crystal & space group & system & functional & remark & me* [m_0] \\
\hline
Ga6Al2TeSe7 & P3m1, trigonal & +1% isotropic strain within the (10-10) plane & r2SCAN+D3(BJ) & - & 0.49 \\
CdMgC2S6 & R-3, rhombohedral & +1% (0001) biaxial strain, out-of-plane dimension fixed & r²SCAN & - & 0.54 \\
Al2SeS & - & sheet, +1.5% in-plane biaxial strain & revPBE & - & 0.49 \\
BaSrMg4As4 & P-3m1, trigonal & - & PBE & - & 0.48 \\
AlB3N4 & P-6m2, hexagonal & under 4 GPa & r2SCAN+D3(BJ) & - & 0.57 \\
Mg2TiGeO6 & R3, rhombohedral & -1% isotropic strain within the (0001) plane & LDA & doubtful: the differences between the cells may be largely numerical noise or rounding & 1.45 \\
Pb6SeS5 & C2/m, monoclinic & -1.5% isotropic strain within the (010) plane & GLLB-SC & doubtful & 0.19 \\
Hf2ZrTiO8 & P-42m, tetragonal & - & PBE & doubtful & 2.03 \\
Al4Te2SeS & P3m1, trigonal & -2% axial strain in the [1-100] direction & PBE+D3(BJ) & - & 0.42 \\
ScGaAl2N4 & Pm, monoclinic & +4.5% (010) biaxial strain, out-of-plane dimension fixed & r²SCAN & - & 0.30 \\
GeSc2S2Te2 & I-4m2, tetragonal & - & PBE & - & 0.46 \\
NaLi2F3 & P2/m, monoclinic & - & PBE & - & 0.73 \\